Calculated properties

Compound; Case; Theory; Mean polar displacement of the anions from their fluorite sites [Å]
HfO2 (polar orthorhombic Pca2₁) doped with Sc on 12.5% of the cation sublattice and charge-balanced by vacancies on 3.12% of O sites; (111) film at 0% biaxial strain, one quasi-random Hf28Sc4O62 cell; r2SCAN+rVV10; 0.242